{"compound": "methylated amorphous SiO2 (a model of SiOCH), with 2.8 Si-CH3 and 1.4 OH per nm², carrying the product of O-H* + Ru(EtCp)2 → O-Ru(EtCp)* + EtCpH", "system": "H2 adsorbed, 1.45 nm² cell", "method": "transition-state theory on HSE06-D3(BJ)//r²SCAN+rVV10", "remark": "not checked against measurements; one patch of a glass that a learned potential made; the precursor's own reaction is doubtful; the slab may have a lower form", "activation energy for molecular desorption from the Arrhenius equation at 250 °C [eV]": 0.43, "log10 of the rate constant for non-dissociative desorption in s⁻¹ at 150 °C": 10.1, "log10 of the rate constant for non-dissociative desorption in s⁻¹ at 250 °C": 11.1, "log10 of the rate constant for non-dissociative desorption in s⁻¹ at 350 °C": 11.8, "log10 of the rate constant for non-dissociative desorption in s⁻¹ at 450 °C": 12.2}
{"compound": "a-Si₃N₄ with an areal density of 4.3 per nm² for NH₂ and 4.3 per nm² for NH", "system": "Mo(CO)6 adsorbed on a full inhibitor layer of CF3COOH (bound by CF3COOH + NH2* → C2O2F3* + NH3; 3.4 per nm²), less one molecule per cell,, 1.16 nm² cell", "method": "transition-state theory on optB88-vdW//r²SCAN+rVV10", "remark": "not checked against measurements; one patch of a glass that a learned potential made; the slab has a lower form; with estimated vibrations", "activation energy for molecular desorption from the Arrhenius equation at 250 °C [eV]": 0.73, "log10 of the rate constant for non-dissociative desorption in s⁻¹ at 150 °C": 7.7, "log10 of the rate constant for non-dissociative desorption in s⁻¹ at 250 °C": 9.4, "log10 of the rate constant for non-dissociative desorption in s⁻¹ at 350 °C": 10.5}